Computed values

the reaction Ru(C6H6)(chd)* → Ru(C6H6)* + chd* on Ru(0001) precovered with 3.8 NH per nm², 1.59 nm² cell, chd: 1,3-cyclohexadiene; harmonic transition-state theory on r2SCAN+rVV10//rev-vdW-DF2 (remark: the same calculation in rev-vdW-DF2 missed its lab check on clean surfaces' barriers; only an estimate, as no saddle converged; may be too fast, as any rise to the separated fragments isn't counted); log10 of the forward rate constant in s⁻¹ (200 °C): -31.9; log10 of the forward rate constant in s⁻¹ (300 °C): -24.3; log10 of the forward rate constant in s⁻¹ (400 °C): -18.9; log10 of the reaction probability per collision from the gas (300 °C, if the layer doesn't block it): -28.6
reaction Ir(Cp)* → Ir* + (Cp)* on Ir(111) precovered with 3.9 N per nm², supercell area of 1.03 nm²; harmonic transition-state theory on rev-vdW-DF2 (remark: this method missed its lab check on clean surfaces' barriers; DFT didn't follow the whole path); log10 of the forward rate constant in s⁻¹ (200 °C): -5.2; log10 of the forward rate constant in s⁻¹ (300 °C): -2.3; log10 of the forward rate constant in s⁻¹ (400 °C): -0.2; log10 of the backward rate constant in s⁻¹ (300 °C, per site at unit coverages): 9.8
Rh(acac)(CO)<sub>2</sub>* = Rh(CO)<sub>2</sub>* + acac* on Rh(211) (Al precoverage 5.6 nm⁻²), 1.78 nm² cell, acac: acetylacetonate; harmonic transition-state theory on r2SCAN+rVV10//rev-vdW-DF2 (remark: the same calculation in rev-vdW-DF2 missed its lab check on clean surfaces' barriers; it may split as it lands; the barrier may be too high, as the path starts above the reactants' lowest state; the slab's lower magnetic state isn't used; may be too fast, as any rise to the separated fragments isn't counted; further bonds break past the saddle); log10 of the forward rate constant in s⁻¹ (200 °C): -6.3; log10 of the forward rate constant in s⁻¹ (300 °C): -2.7; log10 of the forward rate constant in s⁻¹ (400 °C): -0.1